| crystal | case | theory | remark | segregation energy relative to a substitutional site in bulk NiSi (negative = favorable segregation) [eV] |
|---|---|---|---|---|
| Mo substituting for Si at the (101) twin boundary in MnP-type NiSi | substituting for Si 1.8 Å from the boundary plane, one solute atom per 1.01 nm² | r2SCAN meta-GGA | not checked against measurements | -0.75 |